First-principles data

Compound	Symmetry	Functional	Formation energy [eV/atom]
BeCdSiO4	I-4	DFT-HSE06	-2.45